Simulation summary

With HSE06, we obtain for Mg on Si's site next to a vacancy of O in α-quartz SiO2 [P3221] (net spin 0 μB at charge 0 and 1 μB at charge -1, in a metastable form at charge 0) (remark: it has rearranged away from the named sites; the carrier changes its orbital on the way; one vibration describes it poorly; from an extrapolated curve; such barriers missed their lab check, and real ones can be far lower) a classical electron trapping barrier from configuration-coordinate potential energy curves, defect charge 0 before capture of 0.04 eV. Calculations on H₃PO₄-promoted Si–O bond cleavage by water in the gallium silicate cluster Si(OH)₃-OGa(OH)₂(H₂O) in aqueous solution (3 further explicit waters, etchant at 1 mol/L, associative path) with ωB97M-V/SMD//B3LYP-D4 (remark: this method missed its lab check; the change with temperature is unreliable; B3LYP-D4 and ωB97M-V disagree, so the saddle may be misplaced; the metal has fewer neighbors than in many solids, so may react far more easily than its film; the metal may hold too few waters; forms with a further bridge, which can be much lower, were left out) yield an effective activation Gibbs energy at 80 °C (maximum rise above the lowest preceding minimum, reactants included) of 65.1 kJ/mol, a log₁₀(k_TST/s⁻¹) per bond (80 °C, [etchant] = 1 M) of 3.2 and a log₁₀(k_TST/s⁻¹) per bond (160 °C, [etchant] = 1 M) of 3.2. Calculations on one impact of a neutral 25 eV Ar atom on initially bare monoclinic HfO2(-111), after adding 5.3 HF per nm² (incident along the normal, on a line that passes 1.68 Å from H 0.8 Å below the top and 1.51 Å from O 1.7 Å below the top, slab at 0 K) with r2SCAN molecular dynamics (remark: not checked against measurements; one trajectory, not a mean) yield a θ_f (scattered Ar, from normal) of 23 degrees and an angular deflection of the scattered argon from its initial direction of 157 degrees. Calculations on an O atom (bonded to 1 In and 3 Ga; to 1 In and 2 Ga without the defect; 2.33 Å from the defect) at interstitial H (charge -1; as H on metal; nearest metals Ga at 1.5 Å, Ga at 1.7 Å, Ga at 2.9 Å, In at 3.0 Å and In at 3.3 Å) in amorphous indium gallium oxide with an atomic In:Ga ratio of 1:1 with r2SCAN (remark: such values missed their lab check; a learned potential made the glass; usually not the lowest form at this charge) yield a ¹⁷O C_Q of 5.12 MHz and an EFG tensor asymmetry of 0.10. Calculations on an O atom (bonded to 3 Ga; 3.87 Å from the defect) at interstitial H (charge -1; as a hydroxyl; nearest metals Zn at 2.5 Å, Ga at 2.5 Å, Zn at 2.5 Å, Ga at 2.6 Å and Ga at 3.0 Å) in amorphous gallium zinc oxide with an atomic Ga:Zn ratio of 1:1 with LAK on r2SCAN geometries (remark: such values missed their lab check; a learned potential made the glass; metals trap two of the electrons; includes a lasting rearrangement of the glass) yield a ¹⁷O C_Q of 4.44 MHz. Calculations on the Ga(Al)–Zr(Al) center in wurtzite aluminum nitride [P6₃mc, no. 186] (charge 0, spin 1/2, about Cs symmetry, nucleus: Zr with 5 N at 2.06 to 2.72 Å, part of the defect and with the most spin) with PBEsol on HSE06 geometries (remark: not checked against measurements) yield an e²qQ/h (⁹¹Zr) of -21.5 MHz. Calculations on the gas-phase oxidative addition Ru(cymene) + CH4 → RuH(cymene)(CH3) (cymene: p-cymene) with ωB97X-V yield a Hirshfeld charge of Ru in the first reactant of 0.19 e. With optB88-vdW//rev-vdW-DF2, we obtain for the dissociation of adsorbed RuOF₄ into adsorbed RuOF₃ and F on C₂H₅-precovered Ru(0001) (4.9 C₂H₅ per nm²) (1.02 nm² cell) (remark: the same calculation in rev-vdW-DF2 missed its lab check on clean surfaces' barriers; the layer has a lower arrangement that the search missed; the layer rearranges into a higher form than its reference, and a lower one may exist; the search may have missed a lower arrangement of the layer; the barrier may be far too high, as the top wasn't joined to the reactant; any barrier to entering the layer is left out; no saddle, as the path falls straight to the products) an E_max of the proposed path vs. gas-phase reactant of -4.60 eV. Calculations on the etch step H2O2(g) → H2O (near the surface, with no covalent bond to it) + O (on a further Si and a further Si), with the surface's Si-Si parted (the first reaction of H2O2 near the Si-Si dimer bond of (*Si)2(*SiH)SiH; biaxially strained by -2%) on dimerized Si(100)-(2×1) with one terminal Si-H bond per dimer atom (1.14 nm² cell) with RPBE//r2SCAN+rVV10 (remark: not checked against measurements) yield an energy change on adsorption of the intact reactant (negative if bound) of 0.10 eV and an E_rxn (product minus isolated reactants) of -4.51 eV. With HSE06 ΔSCF on r2SCAN+rVV10 geometries, we obtain for a C atom (in C8H25N4Ti; bonded to 3 H and N; one of 8 alike) of reacted Ti(NMe2)4 (turned into C8H25N4Ti (with H from the slab, on O)) on hydroxylated anatase TiO₂(001) at a terminal OH coverage of 4.7 nm⁻² (coverage 0.78 per nm²) (remark: its lab check passed, but had no case like this; the real surface's full reconstruction is left out; other products may be lower) a BE(C 1s) relative to E_vac of the surface prior to adsorption (single-line experimental calibration) of 291.31 eV. Calculations on the reaction Ge-Se + HF → Ge-F + H-Se of one molecule with one Ge-Se bond in amorphous GeSe₂ network (at one 2.37 Å bond picked as typical, with the attacked Ge bonded to 4 Se, and the leaving Se to 2 Ge at an angle of 98° to the bond) with r2SCAN on r2SCAN+rVV10 geometries (remark: barely checked against measurements; a learned potential made the glass; probably about 0.2 eV too low, to judge by coupled cluster on molecules; the highest of 2 saddles) yield a relative TS energy ΔE_TS (w.r.t. the gas-phase reactant and guest-free glass) of 1.09 eV and a reaction barrier measured from the molecule's most stable state beside the bond of 1.41 eV. With HISS, we obtain for gallium vacancy near the heterointerface of pseudomorphic Al₀.₂₅Ga₀.₇₅N grown on GaN(0001) (1.0 Å into the Al0.25Ga0.75N from interface 2, the N face, (000-1), of GaN against Al0.25Ga0.75N, at a site bonded to 4 N) (remark: one site in one model; a broken-symmetry spin state; the same calculation in HSE06 missed its lab check) an effective Hubbard correlation energy U of the defect at charge 0 of 0.20 eV. Calculations on an In atom (neighbours O at 2.08, 2.15, 2.16, 2.23 and 2.30 Å; H at 1.97 Å; nearest metal Ga at 3.06 Å; 1.97 Å from the defect) at an O vacancy holding one H (charge +1; as H on metal; the missing O was bonded to 3 In; nearest metals In at 2.0 Å, In at 2.1 Å, In at 2.3 Å, Zn at 2.8 Å and Ga at 3.3 Å) in amorphous InGaZnO_x (In/Ga/Zn molar ratio 3/1/1) with HSE06 on r2SCAN geometries (remark: such values missed their lab check, which had only other elements; a learned potential made the glass; includes a lasting rearrangement of the glass) yield an indium-115 quadrupolar coupling C_Q of 134 MHz and an EFG tensor asymmetry of 0.32. Calculations on the reaction NiCp(NO)* → Ni(Cp)* + NO* on Si-terminated NiSi2(111) precovered with 5.2 I per nm² (1.15 nm² cell) with harmonic transition-state theory on r2SCAN+rVV10//rev-vdW-DF2 (remark: the same calculation in rev-vdW-DF2 missed its lab check on clean surfaces' barriers; an adsorbed state may be short-lived; may be too fast, as any rise to the separated fragments isn't counted) yield a log10(k_f/s⁻¹) at 200 °C of 8.4, a log10(k_f/s⁻¹) at 300 °C of 9.3 and a log10(k_f/s⁻¹) at 400 °C of 9.9. Calculations on the point defect Au(Al) in sapphire (alumina) (net spin 0 μB at charge +2 and 1 μB at charge +1) with DD-r2SCAN (remark: such values missed their lab check) yield an E_em for electron capture at q = +2 (vertical, if radiative) of 5.94 eV, a Franck-Condon photoionization energy for electron release from charge +1 of 8.94 eV, a vertical transition energy for radiative hole capture, initial charge state +1 of 1.21 eV and a vertical excitation energy from the VBM to the defect level, initial charge state +2 of 4.21 eV. With RPBE, we obtain for a 5-atom Sn cluster on bare C54-TiSi2(001) (unreacted with the surface) (remark: the same calculation in r2SCAN+rVV10 missed its lab check; rests on an intact structure that is metastable against reacting with the surface; the thin slab distorts; the surface is metastable, as it has a lower form) a heaped or upright minus flat-lying energy difference of 1.06 eV.